Computed values

compound, space group, system, theory, remark, principal ²⁷Al hyperfine value (smallest in size) [MHz], principal ²⁷Al hyperfine value (middle in size) [MHz], principal ²⁷Al hyperfine value (largest in size) [MHz]
theta-Al2O3, C2/m, "vacancy of Al next to a vacancy of O, charge +1, spin 1, on the Al site with 4 O at a mean 1.77 Å and the O site with 3 Al at a mean 1.83 Å, about C1 symmetry, nucleus: Al with 4 O at 1.75 to 1.79 Å, 3.41 Å from the atom with the most spin", HSE06, the isotropic part lacks core polarization, -7.35, -7.94, -8.65
2H-AlN, -, "N-site Si (Si_{N}), charge 0, spin 1/2, about C1 symmetry, nucleus: Al with 3 N at 1.87 to 1.88 Å and 1 Si at 2.22 Å, 2.22 Å from the atom with the most spin", HSE06, the isotropic part lacks core polarization, -12.5, -15.5, -16.6